Compound, Symmetry, Case, Theory, Calculated VBM–CBM gap [eV]
Ge2SeTe, R3m, -, HSEsol, 0.49
GeHfTi(10-10) surface, "P-62m, hexagonal", 12.1 Å film, hybrid DFT (HSE06), 0.00